LAK on r2SCAN geometries gives an O atom (bonded to 2 In and 1 Ga; 3.96 Å from the defect) at an O vacancy (charge 0; the missing O was bonded to 1 In, 2 Ga and 1 Zn; nearest metals Ga at 1.8 Å, In at 1.8 Å, Zn at 2.5 Å, Ga at 2.5 Å and Ga at 3.5 Å) in In-Ga-Zn oxide (amorphous, 3:2:1 metal atomic ratio) (remark: such values missed their lab check; a learned potential made the glass) a nuclear quadrupole coupling constant C_Q of ¹⁷O of 1.76 MHz.